With r²SCAN, we obtain for Ag3AsK3Sb (R3m) (at 3 GPa) a strong-absorption onset (α = 10 μm⁻¹) of 1.859 eV, a R(589 nm) of 38.68 %, a n at 589 nm of 4.110, a 589 nm extinction coefficient of 0.836, a n at 193 nm of 1.075 and a 193 nm extinction coefficient of 1.232.
Calculations on MnO8Sc2Te (Cmmm) (FM spin arrangement) with PBEsol yield a strong-absorption onset (α = 10 μm⁻¹) of 2.469 eV, a n at 589 nm of 2.848, a 589 nm extinction coefficient of 0.232 and a n at 193 nm of 1.828.
Calculations on AlGeP (P3m1) with PBEsol yield a strong-absorption onset (α = 10 μm⁻¹) of 2.161 eV, a R(589 nm) of 38.61 %, a n at 589 nm of 4.242, a 589 nm extinction coefficient of 0.397, a n at 193 nm of 1.084 and a 193 nm extinction coefficient of 2.629.
Calculations on AgCs2F6Sb (Fm-3m) (at the lattice parameters of Cs2KSbF6) with r²SCAN yield a strong-absorption onset (α = 10 μm⁻¹) of 3.294 eV, a R(589 nm) of 8.138 %, a n at 589 nm of 1.798, a 589 nm extinction coefficient of 0.000, a n at 193 nm of 1.617 and a 193 nm extinction coefficient of 0.199.
Calculations on Cd2InNaS4 (Cm) with PBEsol yield a strong-absorption onset (α = 10 μm⁻¹) of 2.745 eV, a R(589 nm) of 20.16 %, a n at 589 nm of 2.606, a 589 nm extinction coefficient of 0.229, a n at 193 nm of 2.149 and a 193 nm extinction coefficient of 1.589.
With TASK, we obtain for Pb3SeTe3Zn (P3m1) a strong-absorption onset (α = 10 μm⁻¹) of 2.604 eV, a R(589 nm) of 24.81 %, a n at 589 nm of 2.982, a 589 nm extinction coefficient of 0.080, a n at 193 nm of 1.274 and a 193 nm extinction coefficient of 1.976.
Calculations on Mg3BN3 (P4/mmm) (+2% biaxial strain in the (001) plane, other dimensions held) with PBEsol yield a strong-absorption onset (α = 10 μm⁻¹) of 3.279 eV, a R(589 nm) of 16.22 %, a n at 589 nm of 2.341, a 589 nm extinction coefficient of 0.121, a n at 193 nm of 2.292 and a 193 nm extinction coefficient of 1.007.
With HSE06, we obtain for MgB2GeO6 (R-3) a strong-absorption onset (α = 10 μm⁻¹) of 7.964 eV, a R(589 nm) of 6.713 %, a n at 589 nm of 1.699, a 589 nm extinction coefficient of 0.000, a n at 193 nm of 1.890 and a 193 nm extinction coefficient of 0.000.
With PBEsol, we obtain for Ga2O5Ti (Cmcm) a strong-absorption onset (α = 10 μm⁻¹) of 3.476 eV, a R(589 nm) of 16.38 %, a n at 589 nm of 2.359, a 589 nm extinction coefficient of 0.000, a n at 193 nm of 2.308 and a 193 nm extinction coefficient of 1.463.
With r²SCAN, we obtain for PbS3Zr (Pm-3m) a strong-absorption onset (α = 10 μm⁻¹) of 1.739 eV, a R(589 nm) of 45.75 %, a n at 589 nm of 4.689, a 589 nm extinction coefficient of 1.486, a n at 193 nm of 1.153 and a 193 nm extinction coefficient of 1.347.
Calculations on CS2 (Cmce) (at 1 GPa) with rev-vdW-DF2 yield a strong-absorption onset (α = 10 μm⁻¹) of 2.785 eV, a R(589 nm) of 23.63 %, a n at 589 nm of 2.892, a 589 nm extinction coefficient of 0.000, a n at 193 nm of 1.674 and a 193 nm extinction coefficient of 0.221.
With HSE06, we obtain for rhombohedral Ba2BiO6Sb (biaxially strained by +0.5% in the (0001) plane) a strong-absorption onset (α = 10 μm⁻¹) of 3.970 eV, a R(589 nm) of 13.27 %, a n at 589 nm of 2.146, a 589 nm extinction coefficient of 0.000, a n at 193 nm of 1.954 and a 193 nm extinction coefficient of 0.825.
As measured, unstrained BaO3Si (P212121) has a refractive index of 1.67. With PBEsol, we obtain for orthorhombic BaO3Si (biaxially strained by -1.2% in the (001) plane) a strong-absorption onset (α = 10 μm⁻¹) of 6.048 eV, a R(589 nm) of 8.510 %, a n at 589 nm of 1.824, a 589 nm extinction coefficient of 0.000, a n at 193 nm of 2.377 and a 193 nm extinction coefficient of 0.317.
Calculations on Al2CaO5Sr (Cm) with sX-LDA yield a strong-absorption onset (α = 10 μm⁻¹) of 6.222 eV, a R(589 nm) of 8.766 %, a n at 589 nm of 1.841, a 589 nm extinction coefficient of 0.000, a n at 193 nm of 2.194 and a 193 nm extinction coefficient of 0.197.
With HSE06, we obtain for AlKO8Se2 (P-3m1) (at 8 GPa) a strong-absorption onset (α = 10 μm⁻¹) of 6.747 eV, a R(589 nm) of 6.416 %, a n at 589 nm of 1.678, a 589 nm extinction coefficient of 0.000, a n at 193 nm of 1.981 and a 193 nm extinction coefficient of 0.030.
Calculations on GeHgS (P3m1) with rev-vdW-DF2 yield a strong-absorption onset (α = 10 μm⁻¹) of 1.568 eV, a R(589 nm) of 40.91 %, a n at 589 nm of 3.685, a 589 nm extinction coefficient of 1.731, a n at 193 nm of 1.244 and a 193 nm extinction coefficient of 2.114.
Calculations on BiBrPo (P3m1) (under uniaxial strain of +2% in the [11-20] direction) with PBE0 yield a strong-absorption onset (α = 10 μm⁻¹) of 2.474 eV, a R(589 nm) of 34.17 %, a n at 589 nm of 3.811, a 589 nm extinction coefficient of 0.113, a n at 193 nm of 0.542 and a 193 nm extinction coefficient of 1.963.
In experiments on unstrained Al2O4Sr (P21), the refractive index is 1.649 (at 589 nm, least principal value). Calculations on monoclinic Al2O4Sr (biaxially strained by -1.5% in the (010) plane) with TPSS yield a strong-absorption onset (α = 10 μm⁻¹) of 5.960 eV, a R(589 nm) of 7.102 %, a n at 589 nm of 1.727, a 589 nm extinction coefficient of 0.000, a n at 193 nm of 2.087 and a 193 nm extinction coefficient of 0.206.
With PBEsol, we obtain for F6GeLiRb (P312) (biaxially strained by +2% in the (11-20) plane) a strong-absorption onset (α = 10 μm⁻¹) of 6.975 eV, a R(589 nm) of 3.042 %, a n at 589 nm of 1.423, a 589 nm extinction coefficient of 0.000, a n at 193 nm of 1.618 and a 193 nm extinction coefficient of 0.010.
With r²SCAN, we obtain for CdCu2GeS4 (Pmn2_1) (at 12 GPa) a strong-absorption onset (α = 10 μm⁻¹) of 2.661 eV, a R(589 nm) of 26.09 %, a n at 589 nm of 3.079, a 589 nm extinction coefficient of 0.160, a n at 193 nm of 2.521 and a 193 nm extinction coefficient of 1.657.
Experimentally, GeP2Zn (chalcopyrite, I-42d) has a refractive index of 3.1 (mid-infrared). With PBEsol, we obtain for GeP2Zn (Fdd2) a strong-absorption onset (α = 10 μm⁻¹) of 1.957 eV, a R(589 nm) of 44.58 %, a n at 589 nm of 4.803, a n at 193 nm of 1.365 and a 193 nm extinction coefficient of 2.626.
Calculations on Sr2SeI2 (P-3m1) (on the lattice of Sr2TeI2) with HSE06+D3(BJ) yield a strong-absorption onset (α = 10 μm⁻¹) of 4.572 eV, a R(589 nm) of 10.77 %, a n at 589 nm of 1.977, a 589 nm extinction coefficient of 0.000, a n at 193 nm of 2.522 and a 193 nm extinction coefficient of 0.862.
As measured, unstrained O2Se (P42/mbc) has a refractive index of 1.76 (at 589 nm). Calculations on O2Se (Pmc2_1) (biaxially strained by -1.5% in the (100) plane) with rev-vdW-DF2 (remark: doubtful: it relaxed to a cell whose proportions differ from the given one's by over 8%) yield a strong-absorption onset (α = 10 μm⁻¹) of 3.790 eV, a R(589 nm) of 17.04 %, a n at 589 nm of 2.406, a 589 nm extinction coefficient of 0.000, a n at 193 nm of 1.820 and a 193 nm extinction coefficient of 1.596.
Calculations on CdMgO4Sn2 (Pmm2) with sX-LDA yield a strong-absorption onset (α = 10 μm⁻¹) of 1.564 eV, a R(589 nm) of 25.60 %, a n at 589 nm of 2.580, a 589 nm extinction coefficient of 1.026, a n at 193 nm of 1.646 and a 193 nm extinction coefficient of 1.207.